DFT results

| compound | symmetry | theory | average DOS within approximately ±0.4 eV of the Fermi level [states/eV per atom] | spin polarization near E_F [%] | largest atomic spin magnetic moment [μB] |
|---|---|---|---|---|---|
| Mn4ZnGaC2 | P-6m2 | HSE06 | 0.267 | -4.32 | 2.977 |